Simulation summary

compound; symmetry; system; method; remark; computed widest gap near the Fermi level [eV]; computed gap between filled and empty levels [eV]
V2Pt2S3Se5; P1; Cr substituting for V (next to 3 S and 3 Se), 1 in 4; B1WC; doubtful; 0.701; 0.701